Simulation summary

Crystal	Space group	System	lab value	Theory	Calculated energy band gap [eV]
C4H10N2S4	P21/c	-	-	vdW-DF3-opt2	0.4
NbPt	R-3m, rhombohedral	-	NbPt (phase not stated): band gap = 0 eV (a metal, no gap)	rSCAN	0.0
KTlO	C2/m	+0.8% uniaxial strain along [100]	-	HSE12s	1.8
C16H10HgN4S4	C2, monoclinic	-2.4% (001) biaxial strain	-	HSE06+D3	3.5
Sr3Bi2Se6	R-3m, rhombohedral	under uniaxial strain of +2.4% in the [1-100] direction	-	HSE06+D3(BJ)	1.2
Cu2MnSbS4	Fmm2, orthorhombic	↑↑↓ spin order	-	HSE06	0.0
Sc2PtCu2	I4/mmm, tetragonal	uniaxial strain ∥ [110]: -2.4%, transverse dimensions constant	-	HSE06	0.0
KLaFeCl6	P312	on the lattice of KYFeCl6	-	PBEsol	0.0
SrB2S4	R-3, rhombohedral	-	-	DSH	4.8
dry ice (CO2)	-	-	-	PBEsol	6.8
Mg2SiGeP2As2	C2, monoclinic	50% unlike-species pairs, C2 ordering	-	HSE06	2.0
InSbSe2	C2/m, monoclinic	-	-	HSE06	0.7